Computed values

r2SCAN with HSE06's shift run on amorphous Ge29As16S55 (remark: a learned potential made the glass; this method failed a lab check: Tauc gap, between like materials) finished: computed optical band gap Eg from the Tauc plot = 1.838 eV
r2SCAN with HSE06's shift run on amorphous Si56Al44 oxynitride with 47% N (remark: a learned potential made the glass) finished: computed optical band gap Eg from the Tauc plot = 5.108 eV, refractive index (633 nm) = 1.818
r2SCAN with HSE06's shift run on amorphous Ti48Al29Nb23 oxide (remark: a learned potential made the glass) finished: computed optical band gap Eg from the Tauc plot = 4.130 eV, refractive index (633 nm) = 2.189
r2SCAN with HSE06's shift run on amorphous Si0.63Mg0.21B0.16O1.223N0.325 (remark: a learned potential made the glass) finished: computed optical band gap Eg from the Tauc plot = 5.701 eV, refractive index (633 nm) = 1.642
r2SCAN with HSE06's shift run on amorphous 79SiO2-21GeO2 (mol%) (remark: a learned potential made the glass) finished: computed optical band gap Eg from the Tauc plot = 5.975 eV, refractive index (633 nm) = 1.503
r2SCAN with HSE06's shift run on amorphous 75ZrO2-13.1La2O3-11.9Ta2O5 (mol%) (remark: a learned potential made the glass) finished: computed optical band gap Eg from the Tauc plot = 5.065 eV, refractive index (633 nm) = 2.135
r2SCAN with HSE06's shift run on amorphous Si0.78Al0.22O1.087N0.535 (remark: a learned potential made the glass) finished: computed optical band gap Eg from the Tauc plot = 5.427 eV, refractive index (633 nm) = 1.703
r2SCAN with HSE06's shift run on amorphous 50HfO2-27ZrO2-23SiO2 (mol%) (remark: a learned potential made the glass) finished: computed optical band gap Eg from the Tauc plot = 5.454 eV, refractive index (633 nm) = 1.974
r2SCAN with HSE06's shift run on amorphous 38.9Nb2O5-52.8TiO2-8.3ZnO (mol%) (remark: a learned potential made the glass) finished: computed optical band gap Eg from the Tauc plot = 4.089 eV, refractive index (633 nm) = 2.257
r2SCAN with HSE06's shift run on amorphous Ge34Sb34Te32 (remark: a learned potential made the glass; this method failed a lab check: Tauc gap, between like materials) finished: computed optical band gap Eg from the Tauc plot = 0.310 eV
r2SCAN with HSE06's shift run on amorphous 81HfO2-19ZrO2 (mol%) (remark: a learned potential made the glass) finished: computed optical band gap Eg from the Tauc plot = 5.312 eV, refractive index (633 nm) = 2.110
r2SCAN with HSE06's shift run on amorphous 30.5Al2O3-22.1B2O3-39.7SiO2-7.6ZrO2 (mol%) (remark: a learned potential made the glass) finished: computed optical band gap Eg from the Tauc plot = 6.170 eV, refractive index (633 nm) = 1.580